Crystal, Symmetry, Functional, Volume per atom [A^3/atom]
ordered Sn₀.₈Ge₀.₂SSe, Cm, rVV10, 24.6
ordered TaW₀.₅Mo₁.₅N₂, P4mm, PBEsol, 11.3
Ag₃SiTe₄, Pmn2₁, MACE-MPA-0 (machine-learned potential), 31.8
CrMnSe₄ (chromium manganese selenide), P2/m, r2SCAN+rVV10, 20.5
Sc₂PSe, Pmmn, HSE06, 19.4
ordered KPbAs₀.₅Sb₀.₅, P3m1, r2SCAN, 35.8
Sc₃Hf₂N₄ (scandium hafnium nitride), C2/m, HSE06, 12.9
Rb2MnI6, Fm-3m, AM05+U, 40.5